Formula, Case, Method, Remark, Core-level F 1s binding-energy shift (relative to F bonded to B in gaseous BF3) [eV]
"bare, unpassivated (10-10) AlN", "F atom (in BF2; bonded to B) of reacted BF3 (split into BF2 (on Al and N) and F (on Al)), 1.08 nm⁻² coverage", HSE06 ΔSCF on r2SCAN+rVV10 geometries, not checked against measurements; other products may be lower, -2.32